Calculated properties

[r2SCAN meta-GGA] CaRu2Ge2 [I4/mmm, no. 139]: atomic volume = 18.0 Å³ per atom
[PET-OMAD-S+D3(BJ) (machine-learned potential)] ZnSiN2 [R3m]: atomic volume = 10.3 Å³ per atom
[TM] Y3Ir2Au [P4/mmm, no. 123]: atomic volume = 20.6 Å³ per atom
[HSE06 hybrid DFT] NbCo3Si4 [R3]: atomic volume = 12.1 Å³ per atom
[GAM] WAlSe4 [C2/m, no. 12]: atomic volume = 23.5 Å³ per atom
[r2SCAN+SOC] Mg2PtAg [Cmmm, no. 65]: atomic volume = 16.5 Å³ per atom
[DFT-LDA] PbTi2SnO6 [Amm2, no. 38] (remark: doubtful: it relaxed to a cell whose proportions differ from the given one's by over 8%): atomic volume = 12.3 Å³ per atom
[DFT-LDA] half-Heusler TiPtGe [F-43m, no. 216], +2% uniaxial strain along [001]: atomic volume = 17.1 Å³ per atom